| Formula | Space group | Functional | Remark | Result |
|---|---|---|---|---|
| BaDy2CoO5 | Immm | r²SCAN+U | - | net moment without 4f moments 0.00 μB per formula unit |
| Na3TbMo2O6 | C2/m | r²SCAN+U | - | net moment without 4f moments 0.00 μB per formula unit |
| Er2MnC4 | P-1 | DFT (r2SCAN) | - | net moment without 4f moments 0.00 μB per formula unit |
| SmFeC2 | Amm2 | DFT (r2SCAN) | - | net moment without 4f moments 0.00 μB per formula unit |
| SmCo2P2 | I4/mmm | DFT (r2SCAN) | - | net moment without 4f moments 0.00 μB per formula unit |
| HoMn2Ge2 | I4/mmm | DFT (r2SCAN) | - | net moment without 4f moments 0.00 μB per formula unit |
| Cs3Sm3PuS8 | R-3m | r²SCAN+rVV10 | - | net moment without 4f moments 4 μB per formula unit; magnetisation without 4f moments 0.099 T |
| SmMn2O5 | Pbam | r²SCAN+U | - | net moment without 4f moments 0.00 μB per formula unit |
| HoMn4Al8 | I4/mmm | DFT (r2SCAN) | - | net moment without 4f moments 0.00 μB per formula unit |
| DyUSe4 | C2/m | r²SCAN+rVV10 | - | net moment without 4f moments 0.00 μB per formula unit |
| K3Dy3US8 | R-3m | r²SCAN+rVV10 | - | net moment without 4f moments 0.00 μB per formula unit |
| Sr2HoRuO6 | P2_1/c | DFT (r2SCAN) | - | net moment without 4f moments 0.00 μB per formula unit |
| holmium chromate | I4_122 | r²SCAN+U | - | net moment without 4f moments 1 μB per formula unit; magnetisation without 4f moments 0.15 T |
| NdCo3P2 | Pmmn | DFT (r2SCAN) | - | net moment without 4f moments 1.26 μB per formula unit; magnetisation without 4f moments 0.18 T; spin polarisation at Fermi level percent without 4f moments 35 |
| Sm3CoAlS7 | P6_3 | DFT (r2SCAN) | - | net moment without 4f moments 0.00 μB per formula unit |
| Ra2NdPtO6 | Fm-3m | DFT (r2SCAN) | 4f levels left out | net moment without 4f moments 1 μB per formula unit; magnetisation without 4f moments 0.073 T; spin polarisation at Fermi level percent without 4f moments -100 |
| Er2Fe12P7 | Pm | DFT (r2SCAN) | - | net moment without 4f moments 3.83 μB per formula unit; magnetisation without 4f moments 0.17 T; spin polarisation at Fermi level percent without 4f moments -3 |
| Ba2TmCu3O6 | P4/mmm | r²SCAN+U | - | net moment without 4f moments 0.00 μB per formula unit |
| BaTm2NiO5 | Pnma | r²SCAN+U | - | net moment without 4f moments 0.00 μB per formula unit |
| TbTiSi | P4/nmm | DFT (r2SCAN) | - | net moment without 4f moments 0.21 μB per formula unit; magnetisation without 4f moments 0.039 T; spin polarisation at Fermi level percent without 4f moments 19 |
| NdCo3Ga2 | P6/mmm | DFT (r2SCAN) | - | net moment without 4f moments 0.00 μB per formula unit |
| TlBa2PrCu2O7 | P4/mmm | r²SCAN+U | - | net moment without 4f moments 0.00 μB per formula unit |
| BaNdCuO2(BO3) | P4bm | DFT (r2SCAN) | - | net moment without 4f moments 0.00 μB per formula unit |
| ErPaMoO6 | P4_2nm | DFT (r2SCAN) | - | net moment without 4f moments 2 μB per formula unit; magnetisation without 4f moments 0.19 T |